First-principles data

With r2SCAN on r2SCAN+rVV10 geometries, we obtain for a C atom (bonded to 3 H and C) of intact adsorbed BuPO3H2 on Mo(110) (clean surface) (coverage 0.65 per nm²) a Bader charge of C (ground state) of 0.03 e, a Bader charge of C (with the core hole, counting its charge) of -1.12 e and an adsorbate's gain of Bader electrons with the core hole (which overstates the charge transfer) of 0.30. Calculations on a C atom (bonded to H and 2 C, and to 2 Ta of the surface; C-C 1.50 Å, C-surface Ta 2.37 to 2.45 Å) of intact adsorbed pyridine on Ta(110) (clean surface) (coverage 0.81 per nm²) with r2SCAN on r2SCAN+rVV10 geometries yield a Bader charge of C (ground state) of -0.37 e, a Bader charge of C (with the core hole, counting its charge) of -1.20 e and an adsorbate's gain of Bader electrons with the core hole (which overstates the charge transfer) of 0.77. Calculations on a C atom (in C3H9NOZr; bonded to 2 H, N and C) of the adsorbed product of the step (O)2Zr(NEtMe)2* + H2O → (O)2Zr(NEtMe)(OH)* + HNEtMe (earlier: Zr(NEtMe)4 binds at O-H and loses NEtMe as HNEtMe, then the grafted group loses NEtMe as HNEtMe to another O-H) on OH-terminated m-ZrO2(-111) (4.5 bridging OH nm⁻²) (coverage 0.75 per nm²) with r2SCAN on r2SCAN+rVV10 geometries (remark: the product may have lower forms) yield a Bader charge of C (ground state) of 0.41 e, a Bader charge of C (with the core hole, counting its charge) of -0.71 e and an adsorbate's gain of Bader electrons with the core hole (which overstates the charge transfer) of 0.17. Calculations on a C atom (bonded to O and 2 C) of intact adsorbed acetone on fluorinated m-HfO2(-111) slab with 18.3 F atoms per nm² of surface (coverage 0.76 per nm²) with r2SCAN on r2SCAN+rVV10 geometries (remark: the surface is metastable, as it has a lower form; a bond of the surface opens) yield a Bader charge of C (ground state) of 0.89 e. Calculations on a surface C atom (bonded to 3 H, and to O of the adsorbate; 1.0 Å below the adsorbate-free surface's top heavy atom) beside reacted O2 (turned into CH3O2 (with CH3 from the slab, on Si)) on TMS-silylated amorphous SiO2 with 2.1 O-SiMe3 and 2.1 OH per nm² (coverage 0.69 per nm²) with r2SCAN on r2SCAN+rVV10 geometries (remark: one small patch, and a learned potential made the glass; the surface is metastable, as it has a lower form; other products may be lower) yield a Bader charge of C (ground state) of 0.50 e and a Bader charge of C (with the core hole, counting its charge) of -0.58 e. Calculations on a C atom (bonded to 3 H and N; one of 2 alike) of intact adsorbed HNMe2 on bare Si0.5Ge0.5(100), with buckled dimers (p(2×2)) (coverage 0.82 per nm²) with r2SCAN on r2SCAN+rVV10 geometries (remark: one random arrangement of the alloy) yield a Bader charge of C (ground state) of 0.26 e, a Bader charge of C (with the core hole, counting its charge) of -0.81 e and an adsorbate's gain of Bader electrons with the core hole (which overstates the charge transfer) of 0.20. Calculations on a C atom (bonded to 3 H and C; one of 3 alike) of intact adsorbed tBuNHNH2 on Cu(111) (clean surface) (coverage 1.14 per nm²) with r2SCAN on r2SCAN+rVV10 geometries yield a Bader charge of C (ground state) of -0.02 e and a range of the initial-state C 1s shifts over the like atoms (highest less lowest) of 0.38 eV. With r2SCAN on r2SCAN+rVV10 geometries, we obtain for a C atom (bonded to H, 2 C and Mo, and to Co of the surface) of intact adsorbed Mo(C6H6)2 on Co(0001) (clean surface) (coverage 1.19 per nm²) (remark: partly dissociated, with a bond stretched by over 18%) a Bader charge of C (ground state) of -0.30 e, a Bader charge of C (with the core hole, counting its charge) of -1.20 e and an adsorbate's gain of Bader electrons with the core hole (which overstates the charge transfer) of 0.93. Calculations on a C atom (bonded to 3 H and Si; one of 3 alike) of intact adsorbed SiHMe3 on bare (0001)-oriented β-Si3N4 surface (coverage 0.67 per nm²) with r2SCAN on r2SCAN+rVV10 geometries (remark: the surface is metastable, as it has a lower form; at best metastable, as a reacted form is lower) yield a Bader charge of C (ground state) of -0.76 e, a Bader charge of C (with the core hole, counting its charge) of -1.42 e, an adsorbate's gain of Bader electrons with the core hole (which overstates the charge transfer) of 0.11 and a range of the initial-state C 1s shifts over the like atoms (highest less lowest) of 0.21 eV. Calculations on a C atom (in CO; bonded to O, and to 3 Pt of the surface; one of 2 alike) of the adsorbed product of the step W(CO)5* → W(CO)4* + CO* (earlier: W(CO)6 dissociates at its bond to CO) on Pt(111) (clean surface) (coverage 0.94 per nm²) with r2SCAN on r2SCAN+rVV10 geometries (remark: the program warned about the relaxation's electronic state; the product may have lower forms) yield a Bader charge of C (ground state) of 0.88 e, a Bader charge of C (with the core hole, counting its charge) of 0.14 e, an adsorbate's gain of Bader electrons with the core hole (which overstates the charge transfer) of 1.19 and a range of the initial-state C 1s shifts over the like atoms (highest less lowest) of 0.07 eV. With r2SCAN on r2SCAN+rVV10 geometries, we obtain for a C atom (in a molecule with no bond to the surface; bonded to 2 C and S) of intact adsorbed PhSH on hydroxylated alpha-phase Al2O3 (0001) with 15.3 × 10¹⁴ bridging OH groups per cm² (coverage 0.73 per nm²) a Bader charge of C (ground state) of -0.21 e, a Bader charge of C (with the core hole, counting its charge) of -1.24 e and an adsorbate's gain of Bader electrons with the core hole (which overstates the charge transfer) of 0.09. With r2SCAN on r2SCAN+rVV10 geometries, we obtain for a C atom (bonded to H, 2 C and Co; one of 5 alike) of intact adsorbed CoCp(CO)2 on clean AlN(10-10) surface (coverage 1.08 per nm²) a Bader charge of C (ground state) of -0.02 e, a Bader charge of C (with the core hole, counting its charge) of -1.21 e, an adsorbate's gain of Bader electrons with the core hole (which overstates the charge transfer) of 0.25 and a range of the initial-state C 1s shifts over the like atoms (highest less lowest) of 0.11 eV. With r2SCAN on r2SCAN+rVV10 geometries, we obtain for a C atom (bonded to 3 H and C; one of 4 alike) of intact adsorbed SiH2(NEt2)2 on Ru(0001) (clean surface) (coverage 0.63 per nm²) (remark: at best metastable, as a reacted form is lower) a Bader charge of C (ground state) of -0.04 e, a Bader charge of C (with the core hole, counting its charge) of -1.14 e, an adsorbate's gain of Bader electrons with the core hole (which overstates the charge transfer) of 0.38 and a range of the initial-state C 1s shifts over the like atoms (highest less lowest) of 0.18 eV. With r2SCAN, we obtain for an Al dopant on a Si site complexed with a C self-interstitial in 4H-CSi (4H polytype, charge -1, on the Si site with 4 C at 1.88 to 1.89 Å and the C site with 4 Si at 1.88 to 1.90 Å) a Bader charge of C (one atom 2.6 Å from the defect's centre) of -2.75 e, a Bader charge of C (one atom 2.9 Å from the defect's centre) of -2.76 e, a Bader charge of Si (one atom 2.9 Å from the defect's centre) of 2.74 e, a Bader charge of C (one atom 3.1 Å from the defect's centre) of -2.74 e, a Bader charge of Si (one atom 3.6 Å from the defect's centre) of 2.71 e and a Bader charge of C (one atom 3.6 Å from the defect's centre) of -2.71 e. With r2SCAN on r2SCAN+rVV10 geometries, we obtain for a C atom (in C2H6Ga; bonded to 3 H and Ga; C-Ga 1.94 Å) of reacted GaMe3 (split into C2H6Ga (on O) and CH3 (on Ga)) on bare (010)-oriented β-Ga2O3 surface (coverage 0.73 per nm²) (remark: the surface is metastable, as it has a lower form; other products may be lower) a Bader charge of C (ground state) of -0.46 e, a Bader charge of C (with the core hole, counting its charge) of -1.23 e and an adsorbate's gain of Bader electrons with the core hole (which overstates the charge transfer) of 0.15. With r2SCAN on r2SCAN+rVV10 geometries, we obtain for a C atom (in C5H3F6O2; bonded to 3 F and C; one of 2 alike) of reacted hexafluoroacetylacetone (enol) (turned into C5H3F6O2 (with H from the slab, on Si)) on Si(110):H with a single H on every topmost Si atom (coverage 0.80 per nm²) (remark: other products may be lower) a Bader charge of C (ground state) of 1.84 e, a Bader charge of C (with the core hole, counting its charge) of 0.89 e and an adsorbate's gain of Bader electrons with the core hole (which overstates the charge transfer) of 0.12. Calculations on a C atom (in C9H24N3Ti; bonded to 2 H, N and C; one of 3 alike) of the adsorbed product of the step O-H* + Ti(NEtMe)4 → O-Ti(NEtMe)3* + HNEtMe on hydroxylated anatase TiO2(001), with 4.7 terminal OH per nm² (coverage 0.78 per nm²) with r2SCAN on r2SCAN+rVV10 geometries (remark: the real surface's full reconstruction is left out; the product may have lower forms) yield a Bader charge of C (ground state) of 0.44 e, a Bader charge of C (with the core hole, counting its charge) of -0.74 e, an adsorbate's gain of Bader electrons with the core hole (which overstates the charge transfer) of 0.09 and a range of the initial-state C 1s shifts over the like atoms (highest less lowest) of 0.06 eV.